{"formula": "amorphous In-Ga-O with In:Ga = 1:5", "case": "Ga atom (bonded to 4 O; 3.59 Å from the defect) at interstitial H (charge +1; as a hydroxyl; nearest metals Ga at 2.3 Å, Ga at 2.5 Å, Ga at 2.5 Å, Ga at 2.7 Å and Ga at 3.2 Å)", "xc": "r²SCAN", "remark": "not checked against measurements; a learned potential made the glass; without the cell's charged background, about 0.2 eV higher per unit of positive charge; with the core hole its sign may differ", "ΔE_B(Ga 1s, initial state) with respect to the pristine-film Ga average [eV]": 0.23, "Ga 1s binding energy shift in the initial-state approximation, relative to the same atom without the defect [eV]": 0.09}